Simulation summary

Compound	System	Method	Remark	Electronic energy of the third transition state (Ga–N bond breaking) with respect to the separated reactants [kJ/mol]
aqueous Ga-N scission with HF₂⁻ as the etching species (GaF₂(H₂O)-NHGa(OH)₂(H₂O) cluster for GaN)	3 additional explicit waters, etchant concentration 1 mol/L, via initial coordination of the entering group to the metal	ωB97M-V/SMD//B3LYP-D4	this method missed its lab check; no saddle was found, so a constrained structure stands in for it; includes the metal's uptake of water; the metal may hold too few waters; forms with a further bridge, which can be much lower, were left out	-55.6